First-principles data

| Formula | Symmetry | Case | measured | Method | Remark | Result |
|---|---|---|---|---|---|---|
| InGaNSb | Pmm2 | - | - | MS2 | - | N(E) within ~0.2 eV of E<sub>F</sub> 0.278 states/eV per atom; Fermi-surface average of v<sub>F</sub> 7.736 10⁵ m/s |
| Ca<sub>2</sub>RuTaO<sub>6</sub> | I4/m, no. 87 | - | - | MACE-MPA-0 (machine-learned potential) | - | ΔE<sub>f</sub> -2.6 eV per atom |
| SrPbTi<sub>2</sub>O<sub>6</sub> | P4/mmm, no. 123 | -2.4% (001) biaxial strain | Pb0.5Sr0.5TiO3 (alloy): optical gap 3.55 eV (film) | HSE06 | - | computed band gap 3.0 eV |
| lonsdaleite Si | - | - | - | PBEsol | - | elastic stiffness c33 210.1 GPa; elastic stiffness c44 47.02 GPa |
| ordered In<sub>0.5</sub>Ga<sub>0.25</sub>Al<sub>0.25</sub>N | P3m1, no. 156 | - | - | PET-MAD-S 1.6 (machine-learned potential) | - | cell volume per atom 13 Å³ per atom |
| Ga2TeSe | P-3m1 | -0.75% uniaxial strain along [1-100] | - | PBE+D3(BJ) | - | cell volume per atom 27 Å³ per atom |
| WS2 | - | sheet, +2% biaxial strain in its plane | - | LDA (VWN) | - | computed band gap 0.0 eV |
| Hf<sub>4</sub>ZrCN<sub>4</sub> | Imm2, no. 44 | -2.4% (001) biaxial strain | - | r2SCAN | - | longest C–X distance (X = first-shell neighbor) 2.286 Å; lattice strain Δd/d<sub>0</sub> of the (001) planes 1.641 % |
| CdMnSe2 | I-42d | - | - | SevenNet-0 (machine-learned potential) | without LO-TO splitting | maximum zone-center phonon frequency (no LO-TO splitting) 210 1/cm |
| Mn3PtF8 | P-42m | - | - | PBEsol | - | largest local magnetic moment (spin contribution) 4.396 Bohr magnetons |
| SnPb<sub>3</sub>S<sub>4</sub> | Pm-3m, no. 221 | - | - | LDA | without LO-TO splitting | maximum zone-center phonon frequency (no LO-TO splitting) 138 1/cm |
| InGaAlP<sub>3</sub> | Cm, no. 8 | - | - | PBE+D3 | - | CBM effective mass 0.16 m_e |